Simulation summary

[r2SCAN] Pb₃Mg₃(TeO₆)(PO₄)₂ (space group P321): maximum phonon frequency = 1108 cm⁻¹, highest LO phonon frequency at Γ = 1102 cm⁻¹, phonon band center = 402 cm⁻¹, Debye characteristic temperature from the first moment of the phonon spectrum = 772 K, largest phonon band gap = 193 cm⁻¹, E_ZPE = 74.8 meV/atom
[r²SCAN+U+rVV10] CrF₅ (space group Pbcm): maximum phonon frequency = 855 cm⁻¹, highest LO phonon frequency at Γ = 855 cm⁻¹, phonon band center = 345 cm⁻¹, Debye characteristic temperature from the first moment of the phonon spectrum = 663 K, largest phonon band gap = 161 cm⁻¹, E_ZPE = 64.2 meV/atom
[r2SCAN] Zn2NBr (space group Pna21): maximum phonon frequency = 756 cm⁻¹, highest LO phonon frequency at Γ = 756 cm⁻¹, phonon band center = 249 cm⁻¹, Debye characteristic temperature from the first moment of the phonon spectrum = 479 K, largest phonon band gap = 218 cm⁻¹, E_ZPE = 46.4 meV/atom
[r2SCAN] Ba2Ir3O10 (space group C2/m) (remark: has imaginary modes; may be too low, without LO-TO splitting): maximum phonon frequency = 786 cm⁻¹
[r²SCAN+rVV10] Ca₅MgSe₆ (space group C2/m): maximum phonon frequency = 279 cm⁻¹, highest LO phonon frequency at Γ = 279 cm⁻¹, phonon band center = 155 cm⁻¹, Debye characteristic temperature from the first moment of the phonon spectrum = 298 K, largest phonon band gap = 0 cm⁻¹, E_ZPE = 28.9 meV/atom
[r²SCAN+rVV10] Eu4OCl6 (space group P63mc): maximum phonon frequency = 408 cm⁻¹, highest LO phonon frequency at Γ = 408 cm⁻¹, phonon band center = 151 cm⁻¹, Debye characteristic temperature from the first moment of the phonon spectrum = 290 K, largest phonon band gap = 136 cm⁻¹, E_ZPE = 28.1 meV/atom
[r2SCAN] Ca₃IrO₆ (space group R-3): maximum phonon frequency = 729 cm⁻¹, phonon band center = 342 cm⁻¹, Debye characteristic temperature from the first moment of the phonon spectrum = 656 K, largest phonon band gap = 86 cm⁻¹, E_ZPE = 63.6 meV/atom, cV(298 K) = 0.479 J/(g K)
[r²SCAN+rVV10] TeSeF (space group P-1) (remark: may be too low, without LO-TO splitting): maximum phonon frequency = 347 cm⁻¹